Computed values

## OsCuC5N6O [I4mm]
PBEsol+SOC results
net spin moment: 0.07 μB per atom

## Ba3FeTa2O9 [P-3m1], +3% biaxial strain in the (0001) plane
r²SCAN+rVV10 results
net spin moment: 0.27 μB per atom

## Fe3CoPdMn [P3m1], at 20 GPa
vdW-DF2 results
net spin moment: 2.09 μB per atom

## Fe6SiN2 [P-31m], at 15 GPa
optB86b-vdW results
net spin moment: 0.81 μB per atom